Task: estimate the rev-vdW-DF2 result for the band of the Si-H stretch of SiH bonded to Ge and two Si (one mode per cell) at the reacting site before the step SiH2Cl* → SiH* + HCl(g) (at two bonded surface atoms (Ge-SiH2Cl and Ge-H)) on H/Si(110) (H-capped everywhere but the reacting site) (cell area 1.3 nm²) (remark: not checked against measurements).
Answer: IR intensity per cell with the field normal to the surface 5.0 km/mol

Task: estimate the DFT-PBEsol result for the band of the O-H stretch of weakly hydrogen-bonded OH bonded to Si (2 modes per cell) at the reacting site after the step O-H* + SiPh(OMe)3 → O-SiPh(OMe)2* + MeOH on Q³ α-cristobalite SiO2(101) surface (4.9 SiOH nm⁻²) (cell area 1.6 nm²) (remark: not checked against measurements; the product may have lower forms; rough, from few k-points).
Answer: sum of the two in-plane components of the infrared intensity per cell 920 km/mol